First-principles data

Ti4N (Pm-3m, No. 221)
functional: PBEsol
D(E) averaged from about 0.2 eV below to about 0.2 eV above EF: 0.974 states/eV per atom
polycrystalline shear modulus in the Voigt-Reuss-Hill approximation: 89.61 GPa
Hill-averaged Young's modulus: 228.7 GPa
C11: 279.7 GPa
C12: 115.2 GPa
C44: 94.87 GPa

NbZrW (Imma, No. 74)
functional: PBEsol
D(E) averaged from about 0.2 eV below to about 0.2 eV above EF: 0.777 states/eV per atom
polycrystalline shear modulus in the Voigt-Reuss-Hill approximation: 55.84 GPa
Hill-averaged Young's modulus: 151.4 GPa
polarization-averaged intraband plasma energy: 3.854 eV
direction-averaged ρλ: 13.73 10⁻¹⁶ Ω m²
ν (Hill average): 0.355

Mg3RhGa2 (Immm, No. 71), -1% [100] uniaxial strain
functional: PBEsol
D(E) averaged from about 0.2 eV below to about 0.2 eV above EF: 0.470 states/eV per atom
E_strained − E_unstrained: 0.209 meV per atom
σ (uniaxial, tension positive): -0.210 GPa

AgScIrPt (F-43m, No. 216)
functional: r2SCAN
D(E) averaged from about 0.2 eV below to about 0.2 eV above EF: 0.519 states/eV per atom
average vF: 5.706 10⁵ m/s
polarization-averaged intraband plasma energy: 5.649 eV
direction-averaged ρλ: 10.08 10⁻¹⁶ Ω m²

LaRu2SiAs (I4mm), -0.5% biaxial strain in the (001) plane
functional: r2SCAN
D(E) averaged from about 0.2 eV below to about 0.2 eV above EF: 0.433 states/eV per atom
E_strained − E_unstrained: 0.930 meV per atom
mean in-plane stress σ∥ (positive = tensile): -1.572 GPa

Sc2NiAs (Amm2), -3% biaxial strain in the (001) plane, other dimensions held
functional: PBEsol
D(E) averaged from about 0.2 eV below to about 0.2 eV above EF: 0.661 states/eV per atom
average vF: 2.671 10⁵ m/s
E_strained − E_unstrained: 27.46 meV per atom
mean in-plane stress σ∥ (positive = tensile): -9.174 GPa

Ti3MoC2N2 (P4mm, No. 99)
functional: HISS
D(E) averaged from about 0.2 eV below to about 0.2 eV above EF: 0.322 states/eV per atom

TaVSn (Imma)
functional: r2SCAN
D(E) averaged from about 0.2 eV below to about 0.2 eV above EF: 0.637 states/eV per atom
polarization-averaged intraband plasma energy: 3.190 eV
direction-averaged ρλ: 17.59 10⁻¹⁶ Ω m²

TaCrSiC3 (P3m1, No. 156), constrained to the TaMoSiC3 lattice
functional: PBEsol
D(E) averaged from about 0.2 eV below to about 0.2 eV above EF: 0.458 states/eV per atom
spin polarisation in the vicinity of the Fermi level: 43.93 %
max. atomic spin moment ms: 1.505 μB

Mg3Pd2In (P4/mmm, No. 123)
functional: r2SCAN+SOC
D(E) averaged from about 0.2 eV below to about 0.2 eV above EF: 0.331 states/eV per atom

SrCu4P2 (R-3m, No. 166)
functional: r2SCAN
D(E) averaged from about 0.2 eV below to about 0.2 eV above EF: 0.205 states/eV per atom

YSi2 (P6/mmm), +1.6% uniaxial strain along [0001], other dimensions held
functional: r2SCAN
D(E) averaged from about 0.2 eV below to about 0.2 eV above EF: 0.552 states/eV per atom
average vF: 7.391 10⁵ m/s
E_strained − E_unstrained: 2.087 meV per atom
σ (uniaxial, tension positive): 2.187 GPa

TiTaNi2Al4 (Pmm2, No. 25), -1% [001] uniaxial strain
functional: HSE03+SOC
D(E) averaged from about 0.2 eV below to about 0.2 eV above EF: 0.461 states/eV per atom
E_strained − E_unstrained: 0.893 meV per atom
σ (uniaxial, tension positive): -2.034 GPa

Mn5Al3 (Im-3m)
functional: r2SCAN+rVV10
D(E) averaged from about 0.2 eV below to about 0.2 eV above EF: 0.650 states/eV per atom
spin polarisation in the vicinity of the Fermi level: -33.16 %
max. atomic spin moment ms: 3.505 μB

Ag2Pd3Sn2 (R3m, No. 160)
functional: LDA
D(E) averaged from about 0.2 eV below to about 0.2 eV above EF: 0.304 states/eV per atom

CoCu7 (Fm-3m, No. 225)
functional: PBEsol+SOC
remark: not the ground state
D(E) averaged from about 0.2 eV below to about 0.2 eV above EF: 0.648 states/eV per atom
max. atomic spin moment ms: 0.982 μB
maximum magnitude of the site-projected orbital moment: 0.100 μB

PdAu2Zn2 (R-3m, No. 166), under biaxial strain of -1.5% in the (0001) plane
functional: PBEsol
D(E) averaged from about 0.2 eV below to about 0.2 eV above EF: 0.209 states/eV per atom
E_strained − E_unstrained: 5.606 meV per atom
mean in-plane stress σ∥ (positive = tensile): -4.010 GPa

SrPbCu2Sb2 (P-3m1, No. 164)
functional: MN12-SX
D(E) averaged from about 0.2 eV below to about 0.2 eV above EF: 0.074 states/eV per atom

Hf2Nb2VN5 (P3m1)
functional: PBEsol
D(E) averaged from about 0.2 eV below to about 0.2 eV above EF: 0.354 states/eV per atom
polycrystalline shear modulus in the Voigt-Reuss-Hill approximation: 192.7 GPa
Hill-averaged Young's modulus: 475.5 GPa
C11: 540.6 GPa
C12: 180.5 GPa
C13: 121.1 GPa

TiNbAgAl5 (P4/mmm, No. 123), constrained to the TiNbCuAl5 lattice
functional: PBEsol
D(E) averaged from about 0.2 eV below to about 0.2 eV above EF: 0.756 states/eV per atom

LaSc2Ga3 (P4/mmm), -0.8% biaxial strain in the (001) plane
functional: r2SCAN+D3(BJ)-ATM
D(E) averaged from about 0.2 eV below to about 0.2 eV above EF: 0.443 states/eV per atom
E_strained − E_unstrained: 0.868 meV per atom
mean in-plane stress σ∥ (positive = tensile): -0.877 GPa

half-Heusler CoNbSb (F-43m, No. 216), constrained to the CoZnSb lattice
functional: r2SCAN
remark: doubtful: the cells may be in different spin or electronic states, so their differences needn't come from the stated change
D(E) averaged from about 0.2 eV below to about 0.2 eV above EF: 1.034 states/eV per atom
average vF: 2.112 10⁵ m/s
polarization-averaged intraband plasma energy: 3.201 eV
direction-averaged ρλ: 12.15 10⁻¹⁶ Ω m²

SrRu2S4O2 (C2, No. 5)
functional: MS1
D(E) averaged from about 0.2 eV below to about 0.2 eV above EF: 0.484 states/eV per atom

TaMoGe2Si2 (Amm2, No. 38)
functional: r2SCAN+SOC
D(E) averaged from about 0.2 eV below to about 0.2 eV above EF: 0.264 states/eV per atom

YPtGe3 (I4mm, No. 107)
functional: PBEsol
D(E) averaged from about 0.2 eV below to about 0.2 eV above EF: 0.298 states/eV per atom
polarization-averaged intraband plasma energy: 4.597 eV
intraband plasma energy for polarisation parallel to the basal plane: 5.269 eV
c-axis unscreened plasma energy: 2.804 eV
direction-averaged ρλ: 19.15 10⁻¹⁶ Ω m²
basal-plane resistivity scaling figure of merit (ρ0λ): 15.13 10⁻¹⁶ Ω m²

CdGaF6 (R-3)
functional: r2SCAN
D(E) averaged from about 0.2 eV below to about 0.2 eV above EF: 1.144 states/eV per atom

Ta2Fe (P-3m1, No. 164), pressurized to 2.5 GPa
functional: PBEsol
D(E) averaged from about 0.2 eV below to about 0.2 eV above EF: 0.710 states/eV per atom

Sb4AlP4As (I-4m2, No. 119)
functional: PBEsol
D(E) averaged from about 0.2 eV below to about 0.2 eV above EF: 0.356 states/eV per atom

LaRu2Zn2C (P4/mmm)
functional: r2SCAN-L
D(E) averaged from about 0.2 eV below to about 0.2 eV above EF: 0.506 states/eV per atom

CaNi4SiP2 (P4/mmm, No. 123)
functional: r2SCAN
D(E) averaged from about 0.2 eV below to about 0.2 eV above EF: 0.571 states/eV per atom

Pt7Ni (Fm-3m, No. 225)
functional: HSE06
D(E) averaged from about 0.2 eV below to about 0.2 eV above EF: 0.736 states/eV per atom
spin polarisation in the vicinity of the Fermi level: -50.66 %
max. atomic spin moment ms: 1.294 μB

CoPt2Ni (P2/m, No. 10), +2.4% biaxial (001) strain at constant perpendicular cell length
functional: HSE06
D(E) averaged from about 0.2 eV below to about 0.2 eV above EF: 0.326 states/eV per atom
spin polarisation in the vicinity of the Fermi level: -11.35 %
max. atomic spin moment ms: 2.296 μB
E_strained − E_unstrained: 22.80 meV per atom
mean in-plane stress σ∥ (positive = tensile): 10.30 GPa